DFT results

Ca₃PtAl₃Sn₂ in P6̄2m by vdW-DF3-opt1 → DOS within ~0.2 eV of E_F 0.378 states/eV per atom
Y₅Bi₄Se in I4/m, (110) surface plane, 20.6 Å film by PBEsol → DOS within ~0.2 eV of E_F 0.291 states/eV per atom
Pt₃Cu₇ in C2/m, (010) surface plane, 3.7 Å film by HSE06 → DOS within ~0.2 eV of E_F 0.268 states/eV per atom
Ca₆IrAg₅ in Cmmm, (010) surface plane, 7.6 Å film by r²SCAN+D3(BJ)-ATM (remark: doubtful) → DOS within ~0.2 eV of E_F 0.534 states/eV per atom
Ti₂NbC in C2/m, (110) surface plane, 10.3 Å film by rev-vdW-DF2 → DOS within ~0.2 eV of E_F 0.996 states/eV per atom
HfWO₄ in I4₁md, (110) surface plane, 9.6 Å film by PBEsol → DOS within ~0.2 eV of E_F 0.282 states/eV per atom
Y₅Bi₄S in I4/m, (110) surface plane, 20.4 Å film by LDA → DOS within ~0.2 eV of E_F 0.299 states/eV per atom
Y₃CuAl₃Si₂ in P6̄2m, (101̄0) surface plane, 17.8 Å film by HISS → DOS within ~0.2 eV of E_F 0.310 states/eV per atom
ordered Ba₀.₇₅Ca₀.₂₅ in P6̄m2, (112̄0) surface plane, 8.4 Å film by r2SCAN (remark: doubtful: a label or description may not fit the structure that was computed) → DOS within ~0.2 eV of E_F 1.519 states/eV per atom
Ti2InN in P63/mmc, (10-10) surface, 13.2 Å film by r2SCAN → DOS within ~0.2 eV of E_F 0.745 states/eV per atom
Ag₂Cu₇ in P3̄1m, (112̄0) surface plane, 4.6 Å film by r²SCAN+D3(BJ)-ATM → DOS within ~0.2 eV of E_F 0.382 states/eV per atom
Nb2Ir2In in P4/mbm, (100) surface, 3.8 Å film by HSE06 → DOS within ~0.2 eV of E_F 0.690 states/eV per atom
YNi₄Sb₂ in P4₂/mnm, (100) surface plane, 11.1 Å film by PBEsol → DOS within ~0.2 eV of E_F 0.948 states/eV per atom
CaNiO₃ in I4/mcm, (100) surface plane, 10.1 Å film by vdW-DF2 (remark: doubtful) → DOS within ~0.2 eV of E_F 0.617 states/eV per atom
La3Au2As4 in C2/m, (110) surface, 7.9 Å film by LDA → DOS within ~0.2 eV of E_F 0.390 states/eV per atom
Fe2Ni7 in P-31m, (0001) surface, 6.0 Å film by BEEF-vdW → DOS within ~0.2 eV of E_F 1.245 states/eV per atom, DOS spin polarization near E_F -73.75 %, maximum local spin moment 2.710 Bohr magnetons
BaPd2Al5 in Immm, (010) surface, 7.3 Å film by r²SCAN+SOC → DOS within ~0.2 eV of E_F 0.610 states/eV per atom
ScAuAg, (100) film, about 9 Å thick, with Cu for the outermost Ag by PBEsol → DOS within ~0.2 eV of E_F 0.581 states/eV per atom
Ti₄CuGaN₂ in P6̄m2, (112̄0) surface plane, 7.4 Å film by HSE06 → DOS within ~0.2 eV of E_F 0.397 states/eV per atom
Cu2Sn3 in P63/mmc by BEEF-vdW → DOS within ~0.2 eV of E_F 0.441 states/eV per atom
TiTaC₂ in P3̄m1, (101̄0) surface plane, 3.6 Å film by r2SCAN → DOS within ~0.2 eV of E_F 0.390 states/eV per atom
In₃B₂PAs₄ in Imm2 by PBEsol → DOS within ~0.2 eV of E_F 0.083 states/eV per atom, arithmetic mean of the Voigt and Reuss shear moduli 33.77 GPa, modulus of elasticity (Hill average) 88.47 GPa, Poisson's ratio (Voigt–Reuss–Hill average) 0.310, Vickers hardness (empirical model) 5.100 GPa, aggregate compressional wave velocity V_P 4.719 km/s
Mg₂B in C2/m, (010) surface plane, 9.4 Å film by HSE06 (remark: doubtful) → DOS within ~0.2 eV of E_F 0.278 states/eV per atom
ScAgGa in P6₃/mmc, (112̄0) surface plane, 4.4 Å film by GAM → DOS within ~0.2 eV of E_F 0.997 states/eV per atom
Ti₃Co₂Cu in P4/mmm, (110) surface plane, 8.3 Å film by optB86b-vdW → DOS within ~0.2 eV of E_F 1.137 states/eV per atom, maximum local spin moment 0.000 Bohr magnetons
Zr₅Ni₂ in C2/c, (100) surface plane, 7.6 Å film by PBEsol → DOS within ~0.2 eV of E_F 1.077 states/eV per atom
Zr₂RuZn in P4/mmm, (110) surface plane, 9.2 Å film by HISS → DOS within ~0.2 eV of E_F 0.440 states/eV per atom
CoNiCu₄ in P3m1, (112̄0) surface plane, 5.0 Å film by PBEsol → DOS within ~0.2 eV of E_F 0.776 states/eV per atom, DOS spin polarization near E_F -52.31 %, maximum local spin moment 1.886 Bohr magnetons
LaAu2GaSi in P4/nmm by BLYP → DOS within ~0.2 eV of E_F 0.369 states/eV per atom
ZrTi5C6 in C2/m, (010) surface, 9.3 Å film by r2SCAN → DOS within ~0.2 eV of E_F 0.304 states/eV per atom
ScZrCu4Ga2 in P-6m2, (11-20) surface, 6.2 Å film by BEEF-vdW → DOS within ~0.2 eV of E_F 0.708 states/eV per atom
TaMn2S6 in C2/m by r²SCAN+rVV10 → DOS within ~0.2 eV of E_F 0.497 states/eV per atom, DOS spin polarization near E_F 11.51 %, maximum local spin moment 3.041 Bohr magnetons